optB88-vdW//rev-vdW-DF2 gives CCHCHCCHC(a) → CHCCHCHC(a) + C(a) on the rhodium (111) surface (remark: the same calculation in rev-vdW-DF2 missed its lab check) an activation barrier relative to the adsorbed reactant of 1.23 eV.
r2SCAN+rVV10//rev-vdW-DF2 gives the reaction NH3* → NH2* + H* on Mo(110) precovered with 1.7 (Cp) per nm² (1.75 nm² cell) (remark: the same calculation in rev-vdW-DF2 missed its lab check on clean surfaces' barriers) an activation barrier relative to the adsorbed reactant of 0.77 eV and a reverse barrier height, Eb,rev, from products at infinite separation on the surface of 1.79 eV.
RPBE//rev-vdW-DF2 predicts that CHCHCHC* → CHCHC* + CH* on Ru(0001) has an activation barrier relative to the adsorbed reactant of 0.84 eV.
RPBE//rev-vdW-DF2 predicts that the loss of one I atom from adsorbed IrI2 to the Ir(111) surface, leaving IrI* and I* has an activation barrier relative to the adsorbed reactant of 0.33 eV.